First-principles data

compound, space group, case, functional, harmonic wavenumber [cm-1], "harmonic wavenumber (64-site cell, one k-point) [cm-1]", harmonic wavenumber (¹⁰B in place of ¹¹B at the defect's B) [cm-1]
diamond cubic Si, Fd-3m, "B on Si's site next to Zn on Si's site, charge -1, C3v symmetry, local vibrational mode: the only one, 2-fold degenerate", DFT-r2SCAN, 684, 672, 711